First-principles data

optB88-vdW run on FeTaSe4 (Cm), sheet, 1 layer finished: E_vac − E_F = 5.07 eV
GGA-PBE run on TiNiSi₂(100) (Pmn2₁, orthorhombic), film thickness 7.6 Å finished: E_vac − E_F = 4.29 eV